Computed values

Formula	Symmetry	Case	Theory	Remark	Result	expt.
trigonal ordered Ga0.5Al0.5As	No. 156	neutral missing As atom (site 4 of 6), 48-atom cell	r2SCAN	-	largest local spin magnetic moment μ_spin 0.068 μB	-
RhCo2	-	slab model of the (001) surface, about 12 Å thick ({110} on the underlying cubic axes), with Ru for the outermost Co	PBEsol	-	work function 4.73 eV	-
CuAu-ordered InGaSb2	P-4m2	neutral Ga-on-In antisite, 32-atom cell	PBE	-	average outward displacement of the defect's nearest neighbors -0.128 angstrom; maximum change in position of a host atom 0.128 angstrom	-
wurtzite BeO	-	(11-20) face, 8.1 Å film	PBE0@PBE	-	ionization energy 9.06 eV	-
monoclinic ordered InSe0.5S0.5	No. 6	-	r2SCAN+D3(BJ)	-	unit-cell edge length a 6.828 angstrom; lattice parameter b 3.946 angstrom; c-axis lattice parameter 16.73 angstrom; crystallographic density D_x 5.023 g/cm^3; average nearest-neighbor distance 2.555 angstrom; interaxial angle β in the conventional cell 90.55 °	-
orthorhombic Mo9B5P	No. 38	middle pair	r2SCAN	-	D(E) averaged from about 0.4 eV below to about 0.4 eV above E_F 0.559 states/eV per atom; pair association energy (negative favors association) -0.200 eV	-
orthorhombic WMo2Si6	No. 21	(001) face, 13.2 Å film	r2SCAN	-	work function 4.14 eV	-
antiperovskite Mn3GaC	-	-	r2SCAN	-	magnetic moment 1.94 μ_B/atom	saturation moment per atom = 0.852 μB (cubic perovskite, ferromagnetic cubic phase)
2H-VS2	-	two-dimensional (2D) nanosheet, 1 layer	PET-OMat-S (machine-learned potential)	doubtful: it includes the strain energy of another functional's geometry	ΔH_f -0.89 eV per atom	-
tetragonal Co2ZrSi2	No. 139	(100) face, 3.7 Å film	r2SCAN	doubtful: it includes the strain energy of another functional's geometry	E_surf 2.60 J/m²	-
PtBiTe	P213	neutral Te-on-Bi antisite, 24-atom cell	SCAN	-	D(E) averaged from about 0.4 eV below to about 0.4 eV above E_F 0.467 states/eV per atom	-
trigonal Pt4SSe6Te	No. 156	Cl on the Se site (site 3 of 6), 1 in 24	r2SCAN	doubtful: it includes the strain energy of another functional's geometry	substitutional energy 0.35 eV	-